Formula, Space group, Theory, Width of the clear window above the lowest plasmon [eV], Width of the hyperbolic range of photon energy [eV], Chroma C*, Lightness L*, Redness a*, Yellowness b*
orthorhombic Li5MgHf18N24, "Cmmm, orthorhombic", r2SCAN, 0.48, 0.32, 40, 46, 39, -10